First-principles data

hexagonal In$_2$Mg$_3$Ca$_3$ in P-62m, neutral vacancy on the indium sublattice (V$_{\mathrm{In}}$), 24-atom cell, chemical potentials of the pure elements by PET-OMAD-S (machine-learned potential) => formation energy 1.13 eV
trigonal MoTaAs$_2$ (10-10) surface in P-3m1, film thickness 5.7 Å by hybrid DFT (HSE06) => work function 4.69 eV
orthorhombic Cu$_2$CaO$_3$ in Pmmn, silver-on-copper substitution (Ag$_{\mathrm{Cu}}$), substitution level 1/16 by BEEF-vdW (remark: doubtful: the cells may differ in a second way, such as a distortion that only some of them made, so their differences needn't come from the stated change) => density of states within about 0.4 eV of the Fermi level 0.255 states/eV per atom
In2BiTe in Cmcm, (001) surface, 15.3 Å film by DFT (PBEsol) => surface energy 0.27 J/m2
hexagonal Rh$_3$W in P6$_3$/mmc, zirconium-on-tungsten substitution (Zr$_{\mathrm{W}}$), substitution level 1/6 by r²SCAN+SOC (remark: doubtful: the average over energy may be far from the value at the Fermi level itself, and can even change the other way) => density of states within about 0.4 eV of the Fermi level 0.658 states/eV per atom
orthorhombic Al$_3$W in Pmm2 by optB88-vdW => density of states within about 0.4 eV of the Fermi level 0.336 states/eV per atom
rhombohedral Zn$_3$RuLa$_2$ in R-3m, neutral lanthanum on the ruthenium site (La$_{\mathrm{Ru}}$), 24 atoms per supercell by DFT (r2SCAN) => density of states within about 0.4 eV of the Fermi level 0.671 states/eV per atom
Hf5TiZr2O2 in I4/mmm by DFT (PBEsol) => formation energy -1.12 eV/atom